[PBEsol on HSE06 geometries] 4H-silicon carbide, C-site Cl next to Si-site Ga, 4H polytype, charge +1, spin 1/2, on the hexagonal site of C and the hexagonal site of Si, about Cs symmetry, nucleus: Si with 4 C at 1.88 to 1.90 Å and 1 Si at 2.63 Å, 2.63 Å from the atom with the most spin, mean of 2 alike (remark: the isotropic part lacks core polarization): isotropic ²⁹Si hyperfine coupling a = -30.3 MHz, axial ²⁹Si hyperfine coupling b (A∥ = a + 2b) = -1.10 MHz